Simulation summary

ωB97M-V//r2SCAN+rVV10 predicts that the reaction Zr(NMe2)3* + F* + HNMe2(g) → Zr(NMe2)4* + HF(g) at a top Zr atom (originally bonded to 6 F) on (1̄11) face of β-ZrF₄ (1.80 nm² cell) (remark: not checked against measurements; a state may be metastable) has a reaction energy for uptake of the ligand of 1.30 eV.